First-principles data

[learned potential, on a structure that it relaxed and DFT didn't] Zn19Rh16V4Ge (001) (Pm, no. 6): E_ads(H) from an ML potential on its own relaxed geometry without DFT relaxation = -0.31 eV, CO adsorption energy from a machine learning potential (structure relaxed with that potential, not DFT) = -0.27 eV, E_ads(H) − E_ads(CO) (ML potential energies and geometry, not DFT-relaxed) = -0.04 eV